HCl adsorbed on Ru/Si-terminated CsCl-type RuSi(110) precovered with 6.2 P per nm², 0.97 nm² cell by rev-vdW-DF2 → Cl-H bond length within the adsorbate 1.31 Å